Crystal, Case, Theory, Remark, Result
"initially bare rutile SnO2(110), after replacing 3.1 O per nm² by 2 Br each", 1.29 nm² cell, r²SCAN+rVV10, from a provisional projection; sensitive to the slab's thickness, mean Br-Sn ICOHP (added Br bonded to 1 Sn) -5.01 eV; mean Br-Sn bond order ICOBI (added Br bonded to 1 Sn) 0.76
B4 ZnO, "Sn-H pair (Sn_Zn–H_i), total magnetic moment 0 μB for q = +3 and 1 μB for q = +2, metastable configuration at q = +3", HISS, "one charge is never the lowest (negative U); the pair isn't bound at some charges; one vibration describes it poorly; from an extrapolated curve; such barriers missed their lab check, and real ones can be far lower", classical capture barrier from the configuration-coordinate curves (electron capture at charge +3) 0.01 eV